Computed values

formula  symmetry  functional  result
KPrTiO4  P4/nmm, no. 129  DFT (r2SCAN)  n(K 3p) per atom summed over filled states 6.0; mean energy of the filled potassium 3p states measured from the valence band edge -11.75 eV; n(Pr 5d) per atom summed over filled states 1.2; mean energy of the filled praseodymium 5d states measured from the valence band edge -2.01 eV; n(Ti 3d) per atom summed over filled states 2.0; mean energy of the filled titanium 3d states measured from the valence band edge -2.82 eV
HfNbMnFe  F-43m, no. 216  DFT (r2SCAN)  n(Hf 5d) per atom summed over filled states 3.1; occupied Hf 5d band center relative to the Fermi level -2.52 eV; n(Nb 4d) per atom summed over filled states 4.3; occupied Nb 4d band center relative to the Fermi level -2.60 eV; n(Mn 3d) per atom summed over filled states 6.0; occupied Mn 3d band center relative to the Fermi level -1.58 eV
Y3TaO7  P1, no. 1  DFT (r2SCAN)  n(Y 4d) per atom summed over filled states 1.2; mean energy of the filled yttrium 4d states measured from the valence band edge -2.40 eV; n(Ta 5d) per atom summed over filled states 2.3; mean energy of the filled tantalum 5d states measured from the valence band edge -3.89 eV; n(O 2p) per atom summed over filled states 4.9; mean energy of the filled oxygen 2p states measured from the valence band edge -2.07 eV
Cs3PbCo2F9  P-3m1  r2SCAN+U  n(Co 3d) per atom summed over filled states 7.1; mean energy of the filled cobalt 3d states measured from the valence band edge -2.14 eV; n(F 2p) per atom summed over filled states 5.7; mean energy of the filled fluorine 2p states measured from the valence band edge -3.07 eV
Sc2IrAu  P4/mmm  DFT (r2SCAN)  n(Sc 3d) per atom summed over filled states 1.9; occupied Sc 3d band center relative to the Fermi level -2.87 eV; n(Ir 5d) per atom summed over filled states 8.1; occupied Ir 5d band center relative to the Fermi level -3.20 eV; n(Au 5d) per atom summed over filled states 9.6; occupied Au 5d band center relative to the Fermi level -5.30 eV
La6Ru2Ir  C2/m, no. 12  DFT (r2SCAN)  n(La 5d) per atom summed over filled states 2.2; occupied La 5d band center relative to the Fermi level -1.79 eV; n(La 4f) per atom summed over filled states 0.2; occupied La 4f band center relative to the Fermi level -1.70 eV; n(Ru 4d) per atom summed over filled states 7.3; occupied Ru 4d band center relative to the Fermi level -2.03 eV
Cs3RbTl2I6  C2/m, no. 12  r2SCAN+rVV10  n(Tl 6p) per atom summed over filled states 0.9; n(I 5p) per atom summed over filled states 5.6; mean energy of the filled iodine 5p states measured from the valence band edge -0.90 eV
V3Rh7  C2/m  DFT (r2SCAN)  n(V 3d) per atom summed over filled states 3.7; occupied V 3d band center relative to the Fermi level -2.41 eV; n(Rh 4d) per atom summed over filled states 8.2; occupied Rh 4d band center relative to the Fermi level -3.25 eV
SrMgRhZn  R3m, no. 160  DFT (r2SCAN)  n(Rh 4d) per atom summed over filled states 9.0; occupied Rh 4d band center relative to the Fermi level -1.93 eV; n(Zn 3d) per atom summed over filled states 10; occupied Zn 3d band center relative to the Fermi level -7.21 eV
Sr2NiIr3Ge4  P-4m2, no. 115  DFT (r2SCAN)  n(Ni 3d) per atom summed over filled states 8.9; occupied Ni 3d band center relative to the Fermi level -2.06 eV; n(Ir 5d) per atom summed over filled states 8.2; occupied Ir 5d band center relative to the Fermi level -2.95 eV; n(Ge 4s) per atom summed over filled states 1.5; occupied Ge 4s band center relative to the Fermi level -9.27 eV
Pd4ZnAl3  R-3m, no. 166  DFT (r2SCAN)  n(Pd 4d) per atom summed over filled states 9.4; occupied Pd 4d band center relative to the Fermi level -3.93 eV; n(Zn 3d) per atom summed over filled states 10; occupied Zn 3d band center relative to the Fermi level -7.72 eV; n(Al 3p) per atom summed over filled states 2.3; occupied Al 3p band center relative to the Fermi level -4.19 eV
InGa2Sn  Pmmn, no. 59  DFT (r2SCAN)  n(Ga 4p) per atom summed over filled states 1.9; occupied Ga 4p band center relative to the Fermi level -3.68 eV; n(Sn 5s) per atom summed over filled states 1.4; occupied Sn 5s band center relative to the Fermi level -6.74 eV; n(Sn 5p) per atom summed over filled states 2.3; occupied Sn 5p band center relative to the Fermi level -3.08 eV
Bi2In2Se5  P-3m1  r2SCAN+rVV10  n(Bi 6s) per atom summed over filled states 2.0; occupied Bi 6s band center relative to the Fermi level -11.31 eV; n(Bi 6p) per atom summed over filled states 2.4; n(In 5s) per atom summed over filled states 1.4; occupied In 5s band center relative to the Fermi level -4.77 eV; n(In 5p) per atom summed over filled states 1.4
Cs2CdBiH  P21/m  r2SCAN+rVV10  n(Cs 5p) per atom summed over filled states 6.0; mean energy of the filled cesium 5p states measured from the valence band edge -9.39 eV; n(Cd 4d) per atom summed over filled states 10; mean energy of the filled cadmium 4d states measured from the valence band edge -8.54 eV; n(Bi 6s) per atom summed over filled states 1.8; mean energy of the filled bismuth 6s states measured from the valence band edge -9.61 eV
MgZr3N4  I4/mmm, no. 139  DFT (r2SCAN)  n(Zr 4d) per atom summed over filled states 2.4; occupied Zr 4d band center relative to the Fermi level -4.30 eV; n(N 2p) per atom summed over filled states 4.3; occupied N 2p band center relative to the Fermi level -4.65 eV
C7H6FNS  P-1, no. 2  r2SCAN+rVV10  n(S 3p) per atom summed over filled states 4.4; mean energy of the filled sulfur 3p states measured from the valence band edge -1.47 eV; n(F 2p) per atom summed over filled states 5.3; mean energy of the filled fluorine 2p states measured from the valence band edge -6.77 eV
Pd8Sn  I4/mmm  DFT (r2SCAN)  n(Pd 4d) per atom summed over filled states 9.3; occupied Pd 4d band center relative to the Fermi level -2.53 eV; n(Sn 5s) per atom summed over filled states 1.3; occupied Sn 5s band center relative to the Fermi level -8.34 eV; n(Sn 5p) per atom summed over filled states 2.4; occupied Sn 5p band center relative to the Fermi level -4.25 eV
La2Ni3Ir  R-3m, no. 166  DFT (r2SCAN)  n(Ir 5d) per atom summed over filled states 8.0; occupied Ir 5d band center relative to the Fermi level -2.88 eV
Ce2GdRu2  C2/c, no. 15  DFT (r2SCAN)  n(Ce 5d) per atom summed over filled states 2.5; occupied Ce 5d band center relative to the Fermi level -2.38 eV; n(Ce 4f) per atom summed over filled states 1.1; occupied Ce 4f band center relative to the Fermi level -1.51 eV; n(Gd 5d) per atom summed over filled states 1.9; occupied Gd 5d band center relative to the Fermi level -1.80 eV
Pd2SnTe  P21/c  DFT (r2SCAN)  n(Pd 4d) per atom summed over filled states 9.3; occupied Pd 4d band center relative to the Fermi level -3.46 eV; n(Sn 5s) per atom summed over filled states 1.5; occupied Sn 5s band center relative to the Fermi level -7.72 eV; n(Sn 5p) per atom summed over filled states 2.5; occupied Sn 5p band center relative to the Fermi level -3.59 eV
C14H18N4O2S2Si  C2, no. 5  r2SCAN+rVV10  n(C 2p) per atom summed over filled states 2.7; mean energy of the filled carbon 2p states measured from the valence band edge -5.12 eV; n(O 2p) per atom summed over filled states 4.7; mean energy of the filled oxygen 2p states measured from the valence band edge -4.66 eV; n(S 3p) per atom summed over filled states 4.3; mean energy of the filled sulfur 3p states measured from the valence band edge -1.98 eV
alpha-AgI3O8  -  DFT (r2SCAN)  n(Ag 4d) per atom summed over filled states 9.9; mean energy of the filled silver 4d states measured from the valence band edge -0.82 eV; n(I 5p) per atom summed over filled states 2.2; mean energy of the filled iodine 5p states measured from the valence band edge -5.83 eV; n(O 2p) per atom summed over filled states 4.8; mean energy of the filled oxygen 2p states measured from the valence band edge -3.21 eV
CaScAg2  P4/mmm, no. 123  DFT (r2SCAN)  n(Sc 3d) per atom summed over filled states 1.9; occupied Sc 3d band center relative to the Fermi level -1.68 eV; n(Ag 4d) per atom summed over filled states 9.8; occupied Ag 4d band center relative to the Fermi level -5.21 eV
InAl3(BO3)4  R32, no. 155  DFT (r2SCAN)  n(In 5s) per atom summed over filled states 0.6; mean energy of the filled indium 5s states measured from the valence band edge -5.19 eV; n(In 5p) per atom summed over filled states 0.7; mean energy of the filled indium 5p states measured from the valence band edge -3.63 eV; n(Al 3p) per atom summed over filled states 0.7; mean energy of the filled aluminum 3p states measured from the valence band edge -4.45 eV
Ti2IrPdCu2In2  P-4m2  DFT (r2SCAN)  n(Cu 3d) per atom summed over filled states 9.7; occupied Cu 3d band center relative to the Fermi level -3.28 eV; n(In 5s) per atom summed over filled states 1.2; occupied In 5s band center relative to the Fermi level -6.78 eV; n(In 5p) per atom summed over filled states 2.7; occupied In 5p band center relative to the Fermi level -3.42 eV
Pt3In2Bi  Cmcm, no. 63  DFT (r2SCAN)  n(Bi 6s) per atom summed over filled states 1.8; occupied Bi 6s band center relative to the Fermi level -11.20 eV; n(Bi 6p) per atom summed over filled states 3.0; occupied Bi 6p band center relative to the Fermi level -3.87 eV
Ba2MgAsP  Cmc2_1, no. 36  r2SCAN+rVV10  n(P 3p) per atom summed over filled states 5.0; mean energy of the filled phosphorus 3p states measured from the valence band edge -1.44 eV
TiV3Ga2C2  P3m1, no. 156  DFT (r2SCAN)  n(Ti 3d) per atom summed over filled states 2.9; occupied Ti 3d band center relative to the Fermi level -2.65 eV; n(V 3d) per atom summed over filled states 3.9; occupied V 3d band center relative to the Fermi level -2.63 eV; n(Ga 4s) per atom summed over filled states 1.2; occupied Ga 4s band center relative to the Fermi level -6.48 eV
Ti3WB4  Pm, no. 6  DFT (r2SCAN)  n(Ti 3d) per atom summed over filled states 2.9; occupied Ti 3d band center relative to the Fermi level -2.03 eV; n(W 5d) per atom summed over filled states 4.9; occupied W 5d band center relative to the Fermi level -3.04 eV; n(B 2p) per atom summed over filled states 2.6; occupied B 2p band center relative to the Fermi level -3.94 eV
Na4PaU3N8  R-3m, no. 166  DFT (r2SCAN)  n(Pa 6d) per atom summed over filled states 1.9; mean energy of the filled protactinium 6d states measured from the valence band edge -3.67 eV; n(Pa 5f) per atom summed over filled states 1.5; mean energy of the filled protactinium 5f states measured from the valence band edge -2.43 eV; n(U 6d) per atom summed over filled states 1.8; mean energy of the filled uranium 6d states measured from the valence band edge -3.64 eV
RbLiPtBr6  P312  r2SCAN+rVV10  n(Rb 4p) per atom summed over filled states 6.0; mean energy of the filled rubidium 4p states measured from the valence band edge -9.51 eV; n(Pt 5d) per atom summed over filled states 8.2; mean energy of the filled platinum 5d states measured from the valence band edge -3.33 eV; n(Br 4p) per atom summed over filled states 5.4; mean energy of the filled bromine 4p states measured from the valence band edge -1.51 eV
LaFeAl3  Pm-3m, no. 221  DFT (r2SCAN)  n(Al 3p) per atom summed over filled states 1.9; occupied Al 3p band center relative to the Fermi level -2.99 eV